{"formula": "free-standing slab model of the anatase (I41/amd) TiO₂ (101) surface containing 6 cation layers", "case": "2x1 cell, bare film, Zr-doped at 1 Ti sites, cell area 39 Å², dopants in the 2nd cation layer", "xc": "PBEsol on r2SCAN+rVV10 geometries", "remark": "not checked against measurements", "solution energy (taking up monoclinic ZrO2 and giving off rutile TiO2) [eV per Zr]": 0.538, "change in E_vac(dopant side) − E_vac(far side) due to doping [eV]": 0.08}